Computed values

Q: What does r²SCAN give for an O atom (bonded to 3 In and 1 Zn; 3.58 Å from the defect) at an O vacancy (charge +2; the missing O was bonded to 2 In and 1 Zn; nearest metals Zn at 2.8 Å, In at 2.9 Å, Zn at 3.2 Å, In at 3.3 Å and Ga at 3.6 Å) in InGaZnO4 (amorphous, low density, 5.53 g/cm³) (remark: such values missed their lab check; a learned potential made the glass; the sign means little, as η is near 1)?
A: The nuclear quadrupole coupling constant C_Q of ¹⁷O is -1.75 MHz and the electric field gradient asymmetry parameter is 0.92.